Simulation summary

| Formula | System | Functional | Remark | Work function [eV] |
|---|---|---|---|---|
| Ge₂S₃Te | atomically thin sheet | r2SCAN | - | 5.35 |
| HfZrS₂Te₂ | atomically thin sheet, uniaxially strained in-plane by +1.5%, normal to a shortest lattice vector, remaining dimensions unchanged | LDA | - | 5.28 |
| GeSeTe | atomically thin sheet, biaxial in-plane strain ε = +0.5% | SOGGA | doubtful | 5.01 |
| WMo₂ReS₈ | atomically thin sheet, +2% uniaxial strain along the shortest lattice vector | r2SCAN+rVV10 | - | 4.30 |
| AgF | atomically thin sheet, biaxial in-plane strain ε = -1% | AM05 | - | 6.29 |
| NbMoS₄ | atomically thin sheet, biaxial in-plane strain ε = +2% | r2SCAN+rVV10 | - | 6.24 |